First-principles data

- oP10-FeB4, (001)-oriented surface, 6.0 Å film: SevenNet-l3i5 (machine-learned potential) surface energy per unit area 3.1 J m-2
- anti-CdCl2-type Cs2O [R-3m], N substituting for O, 14.3% N: PBEsol net spin magnetisation per cell 1 μ_B, largest single-site spin moment (m_max) 0.591 μ_B